transition-state theory on PBEsol with r2SCAN+rVV10's prefactor run on isolated Pb atom on 2×1-reconstructed Si(100) with each dimer atom capped by one Cl (remark: the same calculation in r2SCAN+rVV10 missed its lab check on barriers; the adatom is metastable, as it's lower once it enters or rearranges the surface) finished: k_hop per path along the easiest direction (T = 25 °C) = 9.7e-06 s⁻¹, k_hop per path along the easiest direction (T = 100 °C) = 0.025 s⁻¹, k_hop per path along the easiest direction (T = 250 °C) = 200 s⁻¹, k_hop per path along the easiest direction (T = 400 °C) = 29000 s⁻¹
PW6B95-D3(BJ)//ωB97X-D3(BJ) run on the reactant complex of the gas-phase ligand exchange RuHCl(CO)3 + AlH3 → RuH2(CO)3 + AlH2Cl, singlet (remark: not checked against measurements) finished: enthalpy change from the free reactants at 298 K = -144.4 kJ/mol
DD-r2SCAN run on alpha-Al2O3, N substitutional on O next to an O vacancy, N↑ − N↓ equivalent to 1 μB at q = +2 and 0 μB at q = +1, higher-lying local minimum at q = +2 (remark: such values missed their lab check) finished: emission linewidth at 0 K for electron capture by the +2 charge state = 0.81 eV, emission linewidth at 0 K for hole capture by the +1 charge state = 0.79 eV
RPBE//r2SCAN+rVV10 run on initially bare Nb(110), after adsorbing 9.8 N per nm², reaction 1/2 N2(g) → N(surface), 0.92 nm² cell (remark: r2SCAN+rVV10 missed its lab check; a rebuilt layer, which a real surface needn't reach) finished: cumulative average reaction energy up to this coverage, starting from zero = -2.11 eV, mean energy of reaction for raising the coverage from 6.5 per nm² to this value = -2.03 eV
LC-ωPBE-D3(BJ)/SMD//B3LYP-D4 run on F⁻ attack on a Zr(OH)3-OZr(OH)3 cluster representing ZrO2 with Zr–O bond rupture in aqueous medium, microsolvated by 6 additional H2O, etchant at 1 M, associative route (new group binds the metal first), not the lowest identified (remark: this method missed its lab check; the metal has fewer neighbors than in many solids, so may react far more easily than its film; the metal may hold too few waters; ωB97M-V's barriers on metals are below measured ones; forms with a further bridge, which can be much lower, were left out) finished: Gibbs free energy barrier at 25 °C (largest rise from the reactants or any preceding minimum) = 60.7 kJ/mol
PBEsol ΔSCF on HSE06 geometries run on HfO2/SiO2 on Si(001), O atom (bonded to 4 Hf at 2.06 to 2.56 Å; 1.1 Å from the defect's centre; 1.9 Å into the amorphous HfO2 from the SiO2/HfO2 interface nearest the channel's upper face) at an O vacancy (charge +2; 1.6 Å into the amorphous HfO2 from the SiO2/HfO2 interface nearest the channel's upper face) in a stack (remark: atoms' shifts narrowly missed their lab check; one small model of the interface; includes a wider rearrangement of the stack; atoms move off their sites; the defect has rebonded away from its first site; a final state kept from drawing electrons into an empty level; includes this model's interface dipole) finished: ΔBE of O 1s (reference: mean line inside the a-SiO2 on top of the channel, defect absent) = -0.99 eV, initial-state part of the O 1s CLS referenced to the defect-free amorphous SiO2 mean line on the channel's upper face = 0.33 eV, screening contribution to the O 1s CLS vs. the mean line in defect-free amorphous SiO2 on the upper face of the channel = -1.32 eV
PBEsol at r2SCAN's lattice run on zinc-blende ZnSe in F-43m, Al on Zn's site next to In on Zn's site, charge 0, Cs symmetry finished: mean Al–Se distance over 3 neighbors of the defect Al atom in a 64-site cell with one k-point = 2.460 Å
transition-state theory on HSE06-D3(BJ)//r2SCAN+rVV10 run on otherwise clean Ge(001)-2×1, reaction CH3* + H* → CH4(g) (recombinative desorption) at neighbouring atoms of two dimers in one row (Ge-CH3 and Sn-H), 2.56 nm² cell (remark: r2SCAN+rVV10 missed its lab check on barriers) finished: common logarithm of the reaction rate constant over the barrier (s⁻¹) at T = 300 °C = -8.8, common logarithm of the reaction rate constant over the barrier (s⁻¹) at T = 400 °C = -5.5, common logarithm of the reaction rate constant over the barrier (s⁻¹) at T = 500 °C = -3.1
rev-vdW-DF2 run on Rh(CH2CHCH2)(CO)2* on Si-terminated RhSi(011) (MnP prototype, b < a < c) at a preadsorbed Si coverage of 12.6 nm⁻², simulation cell of 1.58 nm² in the surface plane (remark: an adsorbed state may be short-lived; the search may have missed a lower arrangement of the layer) finished: minimum adsorbate–surface Rh–Si distance = 2.40 Å, minimum adsorbate–surface C–Si distance = 1.92 Å, longest intra-adsorbate Rh-C bond length = 2.31 Å, d_max(C-C) within the adsorbate = 1.52 Å, C–O bond length in the adsorbate = 1.16 Å
r2SCAN+rVV10 run on hydroxyl-terminated monoclinic HfO2(-111) with 2.3 terminal and 2.3 bridged OH per nm², band of the antisymmetric Mo-O stretch of O bonded to Hf and Mo (one mode per cell) at the reacting site after the step O-MoO2Cl* + H2O → O-MoO2(OH)* + HCl (earlier: MoO2Cl2 binds at O-H and loses Cl as HCl), lateral cell size 1.3 nm² (remark: not checked against measurements; the product may have lower forms) finished: absolute IR intensity A per cell (E-field perpendicular to the surface) = 2.1 km/mol
DD-PBE0 on HSE06 geometries run on w-AlN, C substitutional on N next to a C substitutional on N, charge +3, spin 1/2, about Cs symmetry, nucleus: Al with 4 N at 1.87 to 1.91 Å, 3.8 Å from the atom with the most spin, mean of 2 alike (remark: the isotropic part lacks core polarization) finished: ²⁷Al Fermi contact coupling A_iso = 4.76 MHz, axial part b of the aluminum-27 hyperfine interaction (A∥ = A_iso + 2b) = 0.41 MHz
PBEsol run on α-cristobalite SiO2(101) with a single-silanol density of 4.9 nm⁻², band of the Si-O stretch of OH bonded to Si (mixed with the motion of the slab's own bonds; bend of OH bonded to Si; the higher in wavenumber of 2 such; 2 modes per cell) at the reacting site before the step O-MoCl4* + N2H4 → O-MoCl3(NHNH2)* + HCl (earlier: MoCl5 binds at O-H and loses Cl as HCl), lateral cell size 1.6 nm² finished: average length of the stretching bonds = 1.633 Å
r2SCAN run on tetragonal W5Si3 in I4/mcm, tetragonal, W5Si3-type crystal, [100] tensile test, cell otherwise free to relax finished: ε_trans (⊥ load, ⊥ [010]) at ε_axial = +1% = -0.2 %, ε_trans (⊥ load, ⊥ [010]) at ε_axial = +2.5% = -0.6 %, ε_trans (⊥ load, ⊥ [010]) at ε_axial = +5% = -1.3 %, ε_trans (⊥ load, ⊥ [010]) at ε_axial = +7.5% = -1.9 %, ε_trans (⊥ load, ⊥ [010]) at ε_axial = +10% = -2.4 %, ε_trans (⊥ load, ⊥ [010]) at ε_axial = +12.5% = -2.9 %
DD-r2SCAN run on HfSiO4 in I41/amd, Fe on Hf's site, net spin 7 μB at charge +1 and 6 μB at charge 0, in a metastable form at charge +1 (remark: the spin is unsure; such values missed their lab check) finished: effective harmonic phonon energy of the q = +1 potential energy curve in the +1/0 configuration coordinate diagram = 30 meV, Franck–Condon relaxation energy in charge state 0 after a vertical transition from charge state +1 = 1.47 eV, S (q = 0, from the q = +1 geometry) = 38, effective harmonic phonon energy of the q = 0 potential energy curve in the +1/0 configuration coordinate diagram = 34 meV, emission linewidth at 0 K for electron capture by the +1 charge state = 0.59 eV
LAK ΔSCF on r2SCAN geometries run on a-InZnO (In:Zn = 1:3), metal with a share of the trapped electrons at interstitial H (charge -1; with two electrons trapped on metals) (remark: not checked against measurements; a learned potential made the glass; without the cell's charged background, about 0.2 eV higher per unit of positive charge; most sites may ionize in a larger cell; most sites include a lasting rearrangement of the glass; most sites are probably less stable than at charge +1) finished: In 3d binding energy minus its mean value in the defect-free film (averaged over 25 In sites) = -0.56 eV, lowest shift in In 3d core-electron binding energy (ΔCEBE) among 25 indium sites, measured from the indium mean in the defect-free film = -0.96 eV, highest indium 3d binding-energy shift among the 25 sites occupied by indium, with that element's mean in the defect-free film taken as zero = -0.20 eV, In 3d ⟨ΔEb⟩ over the 7 sites with bonds to 3 O (zero at the mean In binding energy of the film without defects) = -0.59 eV, In 3d ⟨ΔEb⟩ over the 15 sites with bonds to 4 O (zero at the mean In binding energy of the film without defects) = -0.58 eV, In 3d ⟨ΔEb⟩ over the 3 sites with bonds to 5 O (zero at the mean In binding energy of the film without defects) = -0.40 eV
r2SCAN on HSE06 geometries run on monoclinic ZrO2 in P21/c, Ga on Zr's site, charge +1, spin 1, about C1 symmetry (remark: a lower, rearranged state exists) finished: combined contribution of all gallium atoms to the net spin magnetisation = -0.01 electrons, combined contribution of all oxygen atoms to the net spin magnetisation = 2.08 electrons, combined contribution of all zirconium atoms to the net spin magnetisation = -0.06 electrons